r2SCAN run on ruthenium monosilicide in Pm3̄m, [111] tensile test at a constant confining pressure of 8 GPa, other stresses relaxed, stress and strain measured from the hydrostatically compressed state (remark: past the first instability in r2SCAN) finished: Ru-Si bond length (most elongated bond of this type) under a tensile strain of 10% = 2.750 Å, Ru-Si bond length (most elongated bond of this type) under a tensile strain of 12.5% = 2.813 Å, Ru-Si bond length (most elongated bond of this type) under a tensile strain of 15% = 2.875 Å, Ru-Si bond length (most elongated bond of this type) under a tensile strain of 17.5% = 2.938 Å, Ru-Si bond length (most elongated bond of this type) under a tensile strain of 20% = 3.000 Å, Ru-Si bond length (most elongated bond of this type) under a tensile strain of 22.5% = 3.063 Å